DFT results

crystal & space group & case & functional & calculated bandgap energy [eV] & experiment \\
\hline
Lu & P6$_3$/mmc & (11$\bar{2}$0) in-plane biaxial strain of +3% & HSE & 0.0 & unstrained Lu (P63/mmc): band gap 0 eV (a metal, no gap) \\
AlGeO$_3$ & P$\bar{3}$1m & at a pressure of 10 GPa & HSE & 5.8 & - \\
Pt$_4$Ag$_3$ & I4/mmm & - & HSE & 0.0 & - \\
Mg$_2$Sn$_2$Se$_3$Te & Cm & (100) in-plane biaxial strain of -3% & CAM-B3LYP & 2.5 & - \\